DFT results

When Ca4Cu3Au (Pmm2) is calculated with r2SCAN, the shear modulus is 20.7 GPa, the Young's modulus is 53.5 GPa, the Poisson ratio is 0.29, the density is 4.72 g/cm³, the hydrostatic bulk modulus is 43.0 GPa and the universal anisotropy index is 0.25.
As measured, RbAlSiO4 (Pna21) has a density of 3.14 g/cm³. When RbAlSiO4 (Pna21) is calculated with r2SCAN, the shear modulus is 30.7 GPa, the Young's modulus is 76.0 GPa, the Poisson ratio is 0.24, the density is 3.16 g/cm³, the hydrostatic bulk modulus is 46.8 GPa and the universal anisotropy index is 1.0.
When Gd2Te4SO14 (P-1) is calculated with r2SCAN, the shear modulus is 25.3 GPa, the Young's modulus is 64.8 GPa, the Poisson ratio is 0.28, the density is 5.79 g/cm³, the hydrostatic bulk modulus is 46.9 GPa and the universal anisotropy index is 1.6.
When ScPt6Ga (P4/mmm) is calculated with r2SCAN, the shear modulus is 82.4 GPa, the Young's modulus is 221 GPa, the Poisson ratio is 0.34, the density is 17.4 g/cm³, the hydrostatic bulk modulus is 229 GPa and the universal anisotropy index is 0.28.
We ran r2SCAN on TiNi3 (P63/mmc) and found that its shear modulus is 94.2 GPa, its Young's modulus is 246 GPa, its Poisson ratio is 0.31, its density is 8.16 g/cm³, its hydrostatic bulk modulus is 214 GPa and its universal anisotropy index is 0.38.
We ran r2SCAN on La2Au2In (P4/mbm) and found that its shear modulus is 24.8 GPa, its Young's modulus is 66.7 GPa, its Poisson ratio is 0.35, its density is 9.77 g/cm³, its hydrostatic bulk modulus is 72.5 GPa and its universal anisotropy index is 0.56.
When MgCu5Au6 (Immm) is calculated with r2SCAN, the shear modulus is 26.5 GPa, the Young's modulus is 74.9 GPa, the Poisson ratio is 0.41, the density is 14.1 g/cm³, the hydrostatic bulk modulus is 144 GPa and the universal anisotropy index is 10.
We ran r2SCAN on PdCu4Al5 (P4/mmm) and found that its shear modulus is 48.3 GPa, its Young's modulus is 130 GPa, its Poisson ratio is 0.34, its density is 6.23 g/cm³, its hydrostatic bulk modulus is 137 GPa and its universal anisotropy index is 4.1.